{"formula": "ordered Ga0.125Al0.875N", "sg": "Cm, monoclinic", "case": "C(N) center, ordered alloy structure, 2a position with a local environment of 3 Al and 1 Ga, site–neighbour distances averaging 1.91 Å", "xc": "r²SCAN", "remark": "this charge state isn't settled", "shortest C–Al bond length, q = 0 [angstrom]": 1.94, "C dopant offset from the lattice site at q = 0 [angstrom]": 0.05}